First-principles data

Task: estimate the r2SCAN+rVV10 result for a parallel bilayer of HfS2 with its upper layer shifted 1/6 of the cell's long diagonal from AbC CaB stacking (sites lettered from the bottom, anions in capitals, AbC AbC is at 1/3) (remark: not checked against measurements).
Answer: ΔE relative to AbC AbC stacking 46.39 meV per unit cell and distance from the top atomic plane of the lower layer to the bottom atomic plane of the upper layer 3.356 angstrom

Task: estimate the DFT-PBEsol result for HfO2 in the orthorhombic Pbcn structure with 75% Zr substitution on the cation sublattice (no applied stress, one SQS realization with cell contents Zr24Hf8O64).
Answer: shortest edge length of the pseudo-cubic unit cell 4.966 angstrom, middle pseudocubic lattice parameter 5.197 angstrom and largest pseudocubic lattice parameter 5.684 angstrom

Task: estimate the hybrid DFT (HSE06) result for a stack of amorphous Al2O3 on β-Ga2O3(-201) (interface 1) (remark: one small model of the interface; this method missed its lab check).
Answer: valence band offset (VBM of β-Ga2O3 less that of amorphous Al2O3) -0.68 eV and conduction band offset (CBM of amorphous Al2O3 less that of β-Ga2O3) 1.93 eV

Q: What does DFT (r2SCAN) give for an O atom (bonded to 1 In and 2 Ga; 3.45 Å from the defect) at interstitial H (charge -1; as H on metal; nearest metals Ga at 1.7 Å, Zn at 1.8 Å, Ga at 3.1 Å, In at 3.4 Å and In at 3.5 Å) in low-density amorphous InGaZnO4 (4.75 g/cm³) (remark: not checked against measurements; a learned potential made the glass; usually not the lowest form at this charge; without the cell's charged background, about 0.2 eV higher per unit of positive charge; with the core hole its sign may differ)?
A: The initial-state oxygen 1s core-electron binding energy minus its mean value in the film without defects is -0.33 eV and the O 1s binding energy shift without final-state effects, relative to the same atom in the absence of the defect is -0.15 eV.